Calculated properties

DFT-PBEsol predicts that Ar randomly substituted for Ta in tantalum (Im3̄m) (6.0 per 100 lattice sites) (remark: many defects may have changed form on relaxing) has a typical Ar–Ar nearest-neighbor distance of 3.34 Å, a typical dNN(Ar→Ta) of 2.59 Å and a typical Ta–Ta nearest-neighbor distance of 2.77 Å.